When cubic MoLuRa2O6 (Fm-3m, #225) is calculated with HSE06, the calculated energy gap is 0.00 eV.
When tetragonal Cu4MnSc5(1 0 1) (P4/mmm, #123) (thickness t = 12.5 Å) is calculated with HISS, the calculated energy gap is 0.00 eV.
When tetragonal Cu7Ag(1 1 0) (P4/mmm, #123) (thickness t = 5.5 Å) is calculated with HSE06, the calculated energy gap is 0.00 eV.
We ran optPBE-vdW on tetragonal CuPdV3(1 1 0) (I4mm, #107) (thickness t = 6.4 Å) and found that its calculated energy gap is 0.00 eV.
We ran BEEF-vdW on rhombohedral CuGeAsSe(11-20) (R3m, #160) (thickness t = 7.9 Å) and found that its calculated energy gap is 0.32 eV.
We ran HSE12s on CaCo2BP (I4mm) and found that its calculated energy gap is 0.00 eV.
When the (001) surface of SiSn (P4322) (8.9 Å film, hydrogen-capped) is calculated with GW (G0W0@r²SCAN), the calculated energy gap is 2.25 eV.
When monoclinic Nb3Ti2N5(1 0 0) (C2/m, #12) (thickness t = 10.2 Å) is calculated with r²SCAN+SOC, the calculated energy gap is 0.00 eV.
When a (110) surface slab of MgCa2Ba (film thickness ~12 Å, plane indexed on the ordered lattice, La replacing the outermost Ca atoms) is calculated with HSE06, the calculated energy gap is 0.00 eV.
When rhombohedral GaZnAu4Sc2(10-10) (R-3m, #166) (thickness t = 4.0 Å) is calculated with HSE06, the calculated energy gap is 0.00 eV.
When the (100) surface of TiNi5Cu2 (I4/mmm) (3.6 Å film) is calculated with HSE06, the calculated energy gap is 0.00 eV.
When the (100) surface of TiTa (Cmmm) (6.9 Å film) is calculated with PBEsol, the calculated energy gap is 0.00 eV.
When triclinic AuTe2Cl (P1, #1) is calculated with BEEF-vdW, the calculated energy gap is 0.00 eV.
When the (010) surface of Ga3Al2P4Sb (Imm2) (7.9 Å film) is calculated with r²SCAN+rVV10, the calculated energy gap is 0.74 eV.
When monoclinic InCu2Pd8(1 0 0) (C2/m, #12) (thickness t = 6.6 Å) is calculated with SOGGA, the calculated energy gap is 0.00 eV.
We ran WC on orthorhombic BeGeP2 (Fdd2, #43) and found that its calculated energy gap is 0.80 eV.